First-principles data

| crystal | symmetry | system | method | remark | result |
|---|---|---|---|---|---|
| Pb2Bi2S3Po2 | P-3m1 | neutral Po interstitial, 36-atom cell | r2SCAN+rVV10 | doubtful | net magnetic moment of the simulation cell (spin only) 0.222 μ_B; maximum atom-resolved spin moment 0.081 μ_B |
| MgNiO2 | Pmmm | Cl substituting for O (next to 4 Mg and 2 Ni), 1 in 24 | DFT-r2SCAN | doubtful | net magnetic moment of the simulation cell (spin only) 0.000 μ_B; maximum atom-resolved spin moment 1.567 μ_B |
| Mg2SiO4 | Cmc21 | H substituting for O (site 1 of 4), 1 in 24 | r2SCAN+D3(BJ) | - | net magnetic moment of the simulation cell (spin only) 1 μ_B; maximum atom-resolved spin moment 0.086 μ_B |
| β-PtO2 | Pnnm | neutral Pt vacancy, 24-atom cell | PBEsol+SOC | doubtful: the moment doesn't fit the electron count, so bands are partly filled on this k-mesh | net magnetic moment of the simulation cell (spin only) 2.413 μ_B; maximum atom-resolved spin moment 0.189 μ_B; max. abs. orbital moment on a single atom 0.049 μ_B |
| O₈Ta₂Zn₃ | C2/c | Co_{Ta}, on 1 of 4 sublattice sites | DFT-r2SCAN | - | net magnetic moment of the simulation cell (spin only) 2 μ_B; maximum atom-resolved spin moment 1.222 μ_B |
| BrIKRb | P4/mmm | neutral Va_{Rb}, supercell size: 32 atoms | AM05 | doubtful: the moment doesn't fit the electron count, so bands are partly filled on this k-mesh | net magnetic moment of the simulation cell (spin only) 0.700 μ_B; maximum atom-resolved spin moment 0.131 μ_B |
| CsO₈S₂V | P3̄ | neutral Va_{O} (4-fold site), supercell size: 36 atoms | DFT (LDA) | - | net magnetic moment of the simulation cell (spin only) 6 μ_B; maximum atom-resolved spin moment 2.035 μ_B |
| tetragonal O₃W | P4/nmm | Hf_{W}, x_Hf = 25% | DFT-PBEsol | doubtful: the cell isn't fully relaxed | net magnetic moment of the simulation cell (spin only) 0.157 μ_B; maximum atom-resolved spin moment 0.049 μ_B |